{"formula": "baddeleyite-type hafnium oxide", "case": "substitutional F impurity at the O site next to a substitutional Sn impurity at the Hf site, charge state +1, at the O site coordinated by 3 Hf at 2.04–2.14 Å", "xc": "r2SCAN", "remark": "such values missed their lab check, which had only other elements; the frozen core may make Hf's shifts 10 to 20% too large", "initial-state chemical shift of the hafnium 4f binding energy for one atom 2.6 Å from the centre of the defect, referenced to the perfect lattice [eV]": 0.37, "initial-state chemical shift of the hafnium 4f binding energy for one atom 2.7 Å from the centre of the defect, referenced to the perfect lattice [eV]": 0.49}